DFT results

wurtzite aluminium nitride, magnesium–magnesium defect pair (Mg_Al–Mg_Al), charge -1, spin 1/2, about Cs symmetry, nucleus: N with 3 Al at 1.84 to 1.87 Å and 1 Mg at 2.01 Å, 3.23 Å from the atom with the most spin, mean of 2 alike by HSE -> isotropic part of the nitrogen-14 hyperfine tensor 2.19 MHz, dipolar hyperfine coupling T of ¹⁴N (A∥ = A_iso + 2T) 2.14 MHz, ¹⁴N quadrupole coupling constant e²qQ/h -0.46 MHz, EFG asymmetry parameter η 0.85, Voronoi spin population of the atom 0.038 electrons, s-orbital spin population in the atom's PAW sphere 0.001 electrons